Computed values

| Crystal | System | Theory | Average QTAIM atomic charge of Zr [e] | Average QTAIM atomic charge of O [e] | Average QTAIM atomic charge of S [e] |
|---|---|---|---|---|---|
| non-polar orthorhombic (Pbcn) ZrO2 with S on 6.25% of the anion sites | stress-free, Zr32O60S4 cell | r²SCAN+rVV10 | 2.66 | -1.34 | -1.18 |